First-principles data

Compound, System, Method, Ni 3d contribution to the orbital occupied by the extra electron at the optimized anion geometry [%], N 2p contribution to the orbital occupied by the extra electron at the optimized anion geometry [%], r.m.s. radius of the attached electron's orbital in the geometry-optimised anion [angstrom]
gaseous Ni(Me-amd)2, "name: bis(N,N'-dimethylacetamidinato)nickel", ωB97M-V//ωB97X-D3(BJ), 87, 9, 1.2